Calculated properties

With PBEsol on r²SCAN+rVV10 geometries, we obtain for a freestanding (101)-oriented tetragonal Hf0.5Zr0.5O2 (P42/nmc) thin film with a thickness of 6 cation layers (indexed on a 3.6 × 3.6 × 5.2 Å cell, Hf and Zr in alternate planes, 1×2 cell, bare, doped with 1 Si for Hf per 90 Å² cell, dopants in the outermost cation layer at the face with the lower vacuum level before doping) (remark: the same calculation in r2SCAN+rVV10 missed its lab check) a segregation energy from the film's middle (negative if favorable) of -0.145 eV per Si.